Calculated properties

Ho3Au4Sb4 (P-43m) | r²SCAN | calculated density 10.37 g/cm^3 | energy above the lowest-energy combination of other phases 37 meV atom⁻¹ | N(EF) 0.24 per eV per atom
K2MnSe2 (Ibam) | r²SCAN+rVV10 | Young's modulus (Y) 28 GPa
SrOsSiO5 (C2/c) | a test of r²SCAN's magnetic order (no splitting calculated) | mean AM spin splitting at the HSE06 level 0.000 eV
Cu5FeS12 (P2/m), no spin | PBE | calculated density 4.31 g/cm^3 | E_coh 3.44 eV atom⁻¹ | N(EF) 0.48 per eV per atom
AgFe(CO3)2 (R-3) | r²SCANh | atomic volume 10.8 Å3/atom
PH2Cl (P21) | r²SCAN+D4 | net magnetic moment μ 0.00 Bohr magnetons per atom
Sr3Mg4Hg2Ge6 (I4/mmm) | r²SCAN | net magnetic moment μ 0.00 Bohr magnetons per atom
KGd2Cl4F3 (Cmmm) | r²SCAN (remark: the magnetic order is undecided) | largest local moment 6.84 μB | magnetisation μ0M 0.00 T | ferromagnetic stabilization energy relative to the lowest competing magnetic order 0.0 meV per magnetic atom